orthorhombic MoReS2Te2 in Imm2, No. 44, bromine atom occupying a tellurium lattice site (next to 1 Mo and 2 Re), 1 in 8
functional: LDA
electronic DOS in a window of about ±0.4 eV centered on the Fermi energy: 0.336 states/eV per atom

A15 triniobium germanide
functional: r²SCAN
remark: doubtful
electronic DOS in a window of about ±0.4 eV centered on the Fermi energy: 0.967 states/eV per atom